| formula | symmetry | case | theory | remark | result |
|---|---|---|---|---|---|
| CrN3NbTi | P3m1 | under biaxial strain of -3% in the (0001) plane, other dimensions fixed | optB88-vdW | - | D(E) averaged from about 0.2 eV below to about 0.2 eV above EF 0.406 states/eV per atom; spin polarization near EF -3.94 %; largest atomic spin magnetic moment 2.041 μB |
| Al3Ni | R-3m | - | DFT-PBEsol | doubtful | D(E) averaged from about 0.2 eV below to about 0.2 eV above EF 0.290 states/eV per atom |